compound & space group & case & theory & result \\
\hline
orthorhombic TaW3Mo4Ru4Pt4 & Immm & - & DFT (r2SCAN) & unit cell dimension a 7.824 Å; lattice parameter b 7.829 Å; c-axis length 7.830 Å; mass per unit volume 15.93 g/cm³; nearest-neighbor distance averaged over all atoms 2.737 Å; shortest W–X distance (X in the first shell) 2.718 Å \\
tetragonal Sc8Fe3RuPd4 & I4/mmm & -0.5% [001] uniaxial strain & DFT (r2SCAN) & unit cell dimension a 6.437 Å; c-axis length 12.73 Å; mass per unit volume 6.633 g/cm³; nearest-neighbor distance averaged over all atoms 2.739 Å; shortest Pd–X distance (X in the first shell) 2.825 Å; longest Pd–X distance (X = first-shell neighbor) 3.219 Å \\